Simulation summary

Crystal; Symmetry; System; Method; Remark; Result
Sr3Ca3Pt3Ag2Au; C2; -1.2% biaxial strain in the (100) plane; PBEsol; without LO-TO splitting; highest zone-center phonon 191 cm⁻¹
tetragonal strontium carbide; -; (100)-plane biaxial strain: +1%; PBEsol; -; lowest optical phonon at the zone centre (negative if imaginary) 193.2 cm⁻¹
Al5As2Bi3; No. 160; at the lattice parameters of Al5As2Sb3; PBEsol; without LO-TO splitting; highest zone-center phonon 366 cm⁻¹
Ir-Cu-Pt compound Ir2Cu2Pt; No. 12; -; LDA; -; lowest optical phonon at the zone centre (negative if imaginary) 47.15 cm⁻¹
AgCuCdSnSeS3; No. 1; -; PET-OMat-S (machine-learned potential); -; volume 24 Å³ per atom
titanium zirconium tungsten carbide Ti2Zr3WC3; No. 156; -; SOGGA; -; density of states within about 0.2 eV of the Fermi level 0.799 states/eV per atom
barium palladium zinc silicide BaPdZn2Si; No. 107; -; PET-OMat-S (machine-learned potential); -; "shear modulus (Hill average) 23.10 GPa; Young's modulus (Hill average) 61.60 GPa; elastic constant C11 94.47 GPa; elastic constant C12 29.60 GPa; elastic constant C13 54.43 GPa; elastic constant C33 95.95 GPa"
Hg3HfTi2N6; C2/m; -; HSE06; -; theoretical band gap 1.0 eV
HfTaSi2C4; No. 156; -; LDA; -; density of states within about 0.2 eV of the Fermi level 0.266 states/eV per atom
Cs2YSbTe4; No. 10; -; HSE06; -; theoretical band gap 1.7 eV
Fe-In compound FeIn2; No. 69; -; PBEsol; not the ground state; formation energy 0.1 eV per atom
TaNb2SiC4; P3m1; -; LDA; -; density of states within about 0.2 eV of the Fermi level 0.494 states/eV per atom
barium tin oxide Ba4Sn3O10; No. 139; -; r2SCAN; -; formation energy -2.5 eV per atom
Ti-Ru compound Ti2Ru; No. 139; -; HSE06; -; theoretical band gap 0.0 eV
Rb2TeBr4I2; No. 12; -; r2SCAN; -; theoretical smallest direct gap 2.235 eV
AuCoS2; P63/mmc; -; PET-MAD-S 1.6 (machine-learned potential); -; volume 17 Å³ per atom